{"formula": "clean SnO2(110) (rutile)", "case": "top Sn atom (originally bonded to 5 O) carrying 1 acnac (the surface has 1 H on its O atoms; acnac = 4-iminopent-2-en-2-olate), 1.29 nm² cell", "xc": "r²SCAN+rVV10", "remark": "sensitive to the slab's thickness", "Bader charge of the Sn atom [e]": 2.62, "total Bader charge on the ligands [e]": -0.54, "outward displacement of the Sn atom [angstrom]": 0.12, "length of the shortest bond between Sn and a surface atom [angstrom]": 2.04, "number of remaining Sn–surface bonds": 5}